Simulation summary

a-InZnO (In:Zn = 1:1), In atom (bonded to 5 O; to 6 O without the defect; 3.78 Å from the defect) at an O vacancy holding one H (charge -1; as H on metal; the missing O was bonded to 1 In and 2 Zn; nearest metals Zn at 1.8 Å, In at 2.4 Å, Zn at 2.4 Å, In at 3.4 Å and Zn at 3.7 Å) by r2SCAN meta-GGA (remark: such values missed their lab check, which had only other elements; a learned potential made the glass; it may ionize in a larger cell; metals trap two of the electrons, and in HSE06 such forms are almost never as stable as charge +1) → ¹¹⁵In quadrupole coupling C_Q (eQV_zz/h) 190 MHz, ηQ 0.65